First-principles data

[r2SCAN meta-GGA] F6 In1 Sn1 (Fm-3m, cubic): states at the Fermi level = 0.17 per eV per atom